{"compound": "SrCa3Mg6Ga2", "space_group": "R3m", "method": "SCAN", "remark": "doubtful: it includes the strain energy of another functional's geometry", "energy of mixing from Ca2Mg3Ga and Sr2Mg3Ga in the R-3m structure [meV/atom]": 3.064}